| Crystal | Case | Theory | Remark | Peak energy of the proposed reaction pathway with respect to the adsorbed reactant [eV] |
|---|---|---|---|---|
| reaction Mo((CH3)3CN)* → Mo* + (CH3)3CN* on Mo(110) precovered with 10.7 O per nm² | 1.12 nm² cell | optB88-vdW//rev-vdW-DF2 | the same calculation in rev-vdW-DF2 missed its lab check on clean surfaces' barriers; the layer rearranges into a higher form than its reference, and a lower one may exist; the layer has a lower arrangement that the search missed; no saddle, and the path may rise further | 0.31 |
| the reaction Rh(CH2CHCH2)3* → Rh(CH2CHCH2)2* + CH2CHCH2* on Rh(111) precovered with 5.7 NH per nm² | 1.57 nm² cell | r²SCAN+rVV10//rev-vdW-DF2 | the same calculation in rev-vdW-DF2 missed its lab check on clean surfaces' barriers; no saddle, and the path may rise further; the slab's lower magnetic state isn't used | 0.68 |
| the reaction Mo(CH3C(CH2)(CH3)N)((CH3)3CN)* → Mo((CH3)3CN)* + CH3C(CH2)(CH3)N* on Si-terminated tetragonal MoSi2(112) | - | rev-vdW-DF2 | this method missed its lab check; a much lower path may exist; no saddle, and the path may rise further | 1.11 |